Computed values

* W4Te5S3 (Cm): DFT-LDA (remark: doubtful: it includes the strain energy of another functional's geometry) ΔH_mix relative to WS2 (P63/mmc) and WTe2 (P63/mmc) 27.48 meV atom⁻¹
* monoclinic ordered WTe1.5S0.5 (Cm): HSE06 hybrid DFT (remark: doubtful: it includes the strain energy of another functional's geometry) ΔH_mix relative to WS2 (P63/mmc) and WTe2 (P63/mmc) 31.16 meV atom⁻¹